According to PBE+D3(BJ), a neutral Al vacancy defect (next to 1 Al and 3 Te) in ordered AlTe0.5Se0.5 in R3m (cell size N_atoms = 52) has a mean outward relaxation of the nearest neighbours around the defect of -0.694 Å and a largest displacement of a host atom of 1.168 Å.

According to PBE+D3(BJ), neutral interstitial Si in β-Si3N4 (N-rich limit, 28-atom supercell) (remark: doubtful: it includes the strain energy of another functional's geometry) has a formation enthalpy of 8.76 eV.

According to DFT-PBE, the B27-TiB (001) surface (6.9 Å slab) has an average nearest-neighbor distance of 2.013 Å, an extent of the slab's atomic coordinates along the surface normal of 5.716 Å and a minimum interatomic distance of 1.727 Å.

According to DFT-r2SCAN, Sn2GeSi5 in P-42m has a lattice parameter a of 5.734 Å and a c lattice constant of 5.780 Å.

According to SevenNet-l3i5+D3(BJ) (machine-learned potential), a neutral Al antisite on the Ga site in AlGaIn2N4 in P3m1 (32-atom supercell, elemental reference states) has a formation enthalpy of -1.65 eV.

At the PET-OMat-S (machine-learned potential) level, the SnLiSb (100) surface in Cmc21 (6.4 Å slab) shows a surface energy of 0.29 J m-2.

According to DFT-PBE, NbTaHf2ZrN5 in Imm2 (remark: doubtful: the cell and its end members may not have kept one structure) has an E_mix (ref. ZrHf2Nb2N5 and ZrHf2Ta2N5, both Imm2) of -1.977 meV per atom.

According to PW91, a thin (001)-oriented layer of PtCo (~9 Å thick ({10-10} of the parent hexagonal lattice), outermost Pt replaced by Rh) has a net magnetic moment μ of 1.29 μB per atom.